First-principles data

Compound  Space group  System  Theory  Remark  Result
rhombohedral LaHCl$_{2}$  R3m  neutral chlorine-site vacancy (site 2 of 2), vs. pure elements, 28 atoms/cell  HSE06+D3(BJ)  doubtful: it includes the strain energy of another functional's geometry  formation energy 4.68 eV
tetragonal Ni$_{5}$Co$_{4}$  I4/mmm  -  hybrid DFT (HSE06)  doubtful: it includes the strain energy of another functional's geometry  E$_{form}$ -0.09 eV/atom
tetragonal Bi$_{4}$BaO$_{6}$Cl$_{2}$  I4/mmm  substitutional bromine impurity at the chlorine site, 1/4 substitution  rVV10  -  DOS within ~0.4 eV of E$_{F}$ 0.199 states/eV per atom
Ga2Al2PAs3  Pmm2  neutral Ga vacancy (next to 2 As and 2 P), 32-atom cell  DFT (r2SCAN)  -  average outward displacement of the defect's nearest neighbors -0.043 angstrom; maximum host-atom displacement 0.096 angstrom
Ge$_{4}$C  -  (11$\bar{2}$0) thin film, around 7 Å thick, {110} surface in the parent cubic setting, substitutional Sn on the outermost Ge sites  hybrid DFT (HSE06)  doubtful  DOS within ~0.2 eV of E$_{F}$ 0.244 states/eV per atom
tetragonal ZnAgSc$_{4}$  P4/mmm  -  r2SCAN+SOC  -  atomic volume 21.4 Å^3/atom
trigonal GaInNi$_{4}$Zr$_{2}$(11$\bar{2}$0) surface  P$\bar{3}$m1  10.4 Å slab  DFT-PBEsol  -  electron work function 4.41 eV
monoclinic Zn$_{4}$Cd$_{2}$S$_{2}$TeSe$_{3}$  Cm  -  mTASK  -  electron effective mass 0.18 m0
PdRhNi2AsP  P4mm  -  DFT (r2SCAN)  -  DOS within ~0.4 eV of E$_{F}$ 0.455 states/eV per atom; Voigt–Reuss–Hill shear modulus 37.28 GPa; Young's modulus E in the Hill approximation 105.0 GPa; elastic constant C$_{11}$ 214.9 GPa; elastic constant C$_{12}$ 178.2 GPa; elastic constant C$_{13}$ 152.1 GPa
CoNi3Al4  Pmmm  Cu substituting for Co, 1 in 4  hybrid DFT (HSE06)  -  DOS within ~0.4 eV of E$_{F}$ 0.321 states/eV per atom
Pd4Bi4TeSe3  R3  -  PET-MAD-S 1.6 (machine-learned potential)  -  atomic volume 23.7 Å^3/atom
tetragonal ReSr$_{2}$BaO$_{6}$  I4/m  -  DFT-PBEsol  -  atomic volume 15.4 Å^3/atom
monoclinic Al$_{2}$Sc$_{3}$YN$_{6}$  Cm  -  DFT (r2SCAN)  -  electron effective mass 0.33 m0
NaTlO  Pmmn  -  TPSS  -  calculated widest DOS gap near the Fermi level E$_{F}$ 0.817 eV; calculated E$_{LUMO}$ − E$_{HOMO}$ 0.817 eV
tetragonal Au$_{2}$Nb$_{3}$  I4/mmm  substitutional titanium impurity at the niobium site (next to 2 Au and 12 Nb), 1/15 substitution  MS2  doubtful: it includes the strain energy of another functional's geometry  substitution energy 0.14 eV
triclinic Ni$_{5}$Ta  P$\bar{1}$  -  DFT (r2SCAN)  -  DOS within ~0.4 eV of E$_{F}$ 0.884 states/eV per atom
tetragonal CuPdCs$_{2}$Cl$_{6}$  I4/mmm  neutral chlorine-site vacancy (next to 1 Cu and 1 Pd), vs. pure elements, 30 atoms/cell  DFT-PBEsol  -  formation energy 1.40 eV
Fe5Pt4Ni  Pmmm  (110) surface, 8.6 Å film  DFT-PBEsol  -  mean nearest-neighbour (NN) spacing 2.540 angstrom; vertical distance between the film's topmost and bottommost nuclei 6.537 angstrom; shortest interatomic distance 2.410 angstrom
Ti2RhPtCu2Al2  P-4m2  Ga substituting for Pt, 1 in 4  HSEsol  -  DOS within ~0.4 eV of E$_{F}$ 0.310 states/eV per atom
tetragonal GaCo$_{4}$Mn$_{3}$(100) surface  I4/mmm  6.0 Å slab  HSEsol  -  calculated E$_{gap}$ 0.00 eV
rhombohedral ZnYPS  R$\bar{3}$m  two-dimensional crystal, number of layers: 2  rVV10  -  electron effective mass 0.11 m0
monoclinic SiO$_{2}$  C2/c  substitutional bromine impurity at the oxygen site (site 1 of 3), doped with 4.17% bromine  r2SCAN+rVV10  -  net spin magnetic moment per cell 1 Bohr magnetons; max. atomic spin moment m$_{s}$ 0.136 Bohr magnetons
orthorhombic Sn$_{2}$NiMg(100) surface  Cmmm  9.2 Å slab  DFT (LDA)  -  electron work function 4.34 eV
ScSnTe  P4/nmm  -  PET-MAD-S 1.6 (machine-learned potential)  without LO-TO splitting  maximum zone-center phonon frequency (no LO-TO splitting) 209 1/cm
BaCdP2O7  P-1  N substituting for O (site 2 of 7), 1 in 28  DFT (r2SCAN)  -  net spin magnetic moment per cell 1 Bohr magnetons; max. atomic spin moment m$_{s}$ 0.538 Bohr magnetons
tetragonal Pd$_{4}$Pt$_{5}$Rh(110) surface  P4/mmm  7.8 Å slab  r2SCAN+SOC  -  electron work function 5.31 eV
wolframite-type GaTaO4  P2/c  Rh substituting for Ta, 1 in 4  HISS  -  calculated E$_{LUMO}$ − E$_{HOMO}$ 2.204 eV; net spin magnetic moment per cell 2 Bohr magnetons; max. atomic spin moment m$_{s}$ 0.744 Bohr magnetons
orthorhombic Au$_{2}$K$_{2}$Cs  Cmc2$_{1}$  -  PET-MAD-S 1.6 (machine-learned potential)  -  Voigt–Reuss–Hill shear modulus 5.73 GPa; Young's modulus E in the Hill approximation 14.93 GPa; Poisson's ratio (Hill) 0.303; v$_{L}$ (polycrystal) 1.979 km/s; transverse wave speed c$_{T}$ in a polycrystalline solid 1.051 km/s; θ$_{D}$ from elastic constants 103.3 K
tetragonal AgAuHf  I4mm  neutral hafnium-site vacancy, 27-atom supercell  DFT-PBEsol  -  DOS within ~0.4 eV of E$_{F}$ 0.396 states/eV per atom
hexagonal In$_{3}$Mg$_{4}$(0001) surface  P6$_{3}$/m  5.3 Å slab  HISS  doubtful: it includes the strain energy of another functional's geometry  specific surface energy 0.51 J m-2
tetragonal AlGa$_{4}$Zn$_{3}$Ca$_{2}$  P$\bar{4}$m2  substitutional nickel impurity at the aluminum site, 1/4 substitution  DFT (r2SCAN)  -  DOS within ~0.4 eV of E$_{F}$ 0.318 states/eV per atom
monoclinic GaAl$_{7}$Co$_{2}$Rh$_{2}$Ir$_{4}$  Cm  middle pair  PET-OMAD-S (machine-learned potential)  doubtful: the cell, or its vacuum, may be too small for this result  energy change ΔE on forming the pair from isolated defects 0.023 eV